Computed values

Within r²SCAN+rVV10, La-substituted m-phase HfO2 (P21/c) with a La cation fraction of 6.25% and a compensating O-vacancy fraction of 1.56% (-3% biaxial strain relative to the polar phase's (001) plane, lowest-energy orientation for this phase, one Hf30La2O63 SQS cell) is found to have a volume per cation of 33.36 Å^3 and an in-plane film stress, averaged over the two in-plane directions (tensile > 0) of -13.6 GPa.

Within r²SCAN+rVV10, wurtzite GaN with Sr on 8.33% of the cation sites and Sn on 8.33% of the cation sites (stress-free, one quasi-random Ga40Sr4Sn4N48 cell, lowest unconstrained path found for polarization reversal in 48 formula units) is found to have a transition-state cell volume normalised by the number of cation sites of 24.86 Å^3, a c/a ratio at the transition state of 1.616 and a calculated band gap E_g (at the transition state) of 1.13 eV.

wurtzite Al0.67Sc0.33N in which Ca replaces 8.33% of the cations and O replaces 8.33% of the anions (zero stress, one Al28Sc16Ca4N44O4 special quasirandom structure (SQS)) was studied in r²SCAN+rVV10, where its volume per cation equals 23.91 Å^3, its unit-cell c/a ratio equals 1.517 and its average internal parameter u equals 0.3989.

nonpolar layered hexagonal AlN in which the layers are held flat and scandium substitutes for 16.7% of all cations while occupying only alternate basal layers (fully relaxed Al40Sc8N48 supercell) was studied in r²SCAN+rVV10, where its volume per cation equals 20.61 Å^3 and its unit-cell c/a ratio equals 1.253.